Simulation summary

carbon ditelluride (#136) by rVV10 => hole conductivity effective mass (directional harmonic mean) 0.431 mₑ
AuBi₂Cs₃K₂ (#166) by DFT (PBEsol) (remark: doubtful) => hole conductivity effective mass (directional harmonic mean) 0.828 mₑ
CdMgO₄Zn₂ (#65) by rSCAN (remark: doubtful) => hole conductivity effective mass (directional harmonic mean) 0.836 mₑ
wurtzite BP (P63mc), +2.25% shear strain between [1-100] and [11-20] by rSCAN => hole conductivity effective mass (directional harmonic mean) 0.340 mₑ, strain energy 3.430 meV/atom, shearing stress (τ) 4.199 GPa
InO₆Sc₃ (#146) by SCAN (remark: doubtful) => hole conductivity effective mass (directional harmonic mean) 2.369 mₑ
orthorhombic beryllium silicon nitride by DFT-LDA => hole conductivity effective mass (directional harmonic mean) 0.843 mₑ
P₃SbSi₂Zn₂ (#5) by mTASK => hole conductivity effective mass (directional harmonic mean) 0.258 mₑ
2H-gallium phosphide, applied [1-100]–[11-20] shear of +2.25% by SCAN => hole conductivity effective mass (directional harmonic mean) 0.277 mₑ, strain energy 1.795 meV/atom, shearing stress (τ) 1.282 GPa; vs experimental value: unstrained GaP (cubic, F-43m): hole mass 0.6 m_e
scheelite-type KTcO4 (I41/a), +0.8% biaxial strain in the (001) plane by rSCAN (remark: doubtful) => hole conductivity effective mass (directional harmonic mean) 4.957 mₑ
Cd₂SSeTe₂Zn₂ (#38), ε_biax = -2.4% in the (001) plane by GLLB-SC => hole conductivity effective mass (directional harmonic mean) 0.231 mₑ
hexagonal Al₄C₄Si, ε_biax = -2% in the (0001) plane by DFT (PBEsol) => hole conductivity effective mass (directional harmonic mean) 1.034 mₑ, strain energy 14.80 meV/atom, average in-plane stress (tensile positive) -10.29 GPa
MgHf2O5 (Cmcm) by MS2 => hole conductivity effective mass (directional harmonic mean) 1.038 mₑ, median optical transition energy 9.515 eV
C4H6 (C2/m) by SCC-DFTB+LJ (tight binding) => hole conductivity effective mass (directional harmonic mean) 2.181 mₑ
Ti2PdS6 (P-1) by MS-B86bl (remark: doubtful) => hole conductivity effective mass (directional harmonic mean) 1.059 mₑ
C₂NiO₆Pb (#166), under 2.5 GPa pressure by r2SCAN meta-GGA => hole conductivity effective mass (directional harmonic mean) 3.140 mₑ, largest local magnetic moment (spin contribution) 1.725 μ_B
Ge6SnSi3C6 (Pm), +2% biaxial strain in the (001) plane, other dimensions held by TASK => hole conductivity effective mass (directional harmonic mean) 0.334 mₑ
Lu2Si2Se7 (C2/m) by DFT (PBEsol) => hole conductivity effective mass (directional harmonic mean) 0.389 mₑ
C₂H₆Hg₂O₆Se₂ (#15), under 6 GPa pressure by r²SCAN+D4 => hole conductivity effective mass (directional harmonic mean) 1.716 mₑ
C₆H₁₀Cl₄N₄Sn (#2) by r²SCAN+rVV10 => hole conductivity effective mass (directional harmonic mean) 1.433 mₑ
aluminum tetraoxycarbide (#36), under biaxial strain of +2% in the (001) plane, other dimensions fixed by DFT (PBEsol) (remark: doubtful) => hole conductivity effective mass (directional harmonic mean) 7.498 mₑ
PSbSiZn (#24) by vdW-DF3-opt2 => hole conductivity effective mass (directional harmonic mean) 0.151 mₑ
silver phosphate (#62) by r2SCAN meta-GGA => hole conductivity effective mass (directional harmonic mean) 2.686 mₑ
CoCuS₄Sn (#74) by r²SCAN+rVV10 => hole conductivity effective mass (directional harmonic mean) 2.032 mₑ
HgBe4S3Se2 (Imm2) by r2SCAN meta-GGA => hole conductivity effective mass (directional harmonic mean) 0.510 mₑ